compound	symmetry	method	remark	E_form [eV per atom]
Co3PdTe4	P2/m	LDA	doubtful: it includes the strain energy of another functional's geometry	-0.15
C3MoNb5P3	P3m1	PBEsol	doubtful: it includes the strain energy of another functional's geometry	-0.59
CaCdFe4O8	R3m	PBE	-	-1.41
Si2Sn2SrTa	Amm2	PBEsol	-	0.16
Ge4SSe2Te	Pm	LDA	doubtful: it includes the strain energy of another functional's geometry	-0.17
CdSTe5Zn5	P3m1	SevenNet-l3i5 (machine-learned potential)	-	-0.48
Zr2Mo2Si3Ge	Pm	PBE	-	-0.31
ZrPtP2Br2	Pm	SevenNet-l3i5+D3(BJ) (machine-learned potential)	doubtful: it relaxed to a cell whose proportions differ from the given one's by over 8%	-0.77